Calculated properties

Calculations on N on Si's site near the interface of pseudomorphic Si0.75Ge0.25 on Si(001) (7.9 Å deep in Si₀.₇₅Ge₀.₂₅ from interface 1, site coordinated by 1 Ge and 3 Si) with HISS (remark: one site in one model; the same calculation in HSE06 missed its lab check) yield an ε(+1/0) − E_VBM, Si₀.₇₅Ge₀.₂₅ of 0.19 eV and an ε(0/-1) − E_VBM, Si₀.₇₅Ge₀.₂₅ of 0.84 eV.

Calculations on an O vacancy with added H near the interface of SiO2 on Si0.75Ge0.25(110) strained to Si (0.3 Å into the amorphous SiO2 from interface 1) with HISS (remark: one site in one model; the same calculation in HSE06 missed its lab check) yield an ε(+1/0) − E_VBM, Si₀.₇₅Ge₀.₂₅ of 0.56 eV and an ε(0/-1) − E_VBM, Si₀.₇₅Ge₀.₂₅ of 1.14 eV.

With TASK, we obtain for interstitial H near the interface of HfO2/SiO2 on Si0.75Ge0.25(001) strained to Si (0.6 Å into the amorphous SiO2 from interface 4, the lower (001) face of Si0.75Ge0.25 against SiO2, bonded to 2 Si at charge +1, bonded to 1 Si at charge -1) (remark: one site in one model; the same calculation in HSE06 missed its lab check) an ε(0/-1) − E_VBM, Si₀.₇₅Ge₀.₂₅ of 0.42 eV.